Computed values

* Ti2Zn3Al3 (Pmmm): r2SCAN+rVV10 calculated band gap 0.00 eV
* Mg15SnNb32O96 (C2): r2SCAN calculated band gap 1.49 eV
* orthorhombic AuP (Imma, orthorhombic): HSE06 calculated band gap 0.99 eV
* orthorhombic SnBrCl (Pnma, orthorhombic): an optimally tuned hybrid with spin-orbit coupling calculated band gap 4.03 eV
* monoclinic palladium sulfite (C2/m, monoclinic): G0W0 with spin-orbit coupling calculated band gap 2.56 eV
* Chevrel-phase Mo3Se4: PBEsol calculated band gap 0.00 eV [observed: band gap = 0 eV (Chevrel phase, a metal, no gap)]
* rhombohedral KIrS2 (R-3m, rhombohedral): HSE06 calculated band gap 2.33 eV
* rhombohedral ScSbSe3 (R3m, rhombohedral): r2SCAN+D4 calculated band gap 1.14 eV